DFT results

GFN1-xTB (tight binding) gives trigonal PbSi$_{3}$C$_{4}$ (space group P3m1) (remark: without LO-TO splitting) a highest zone-center phonon frequency of 868 cm-1.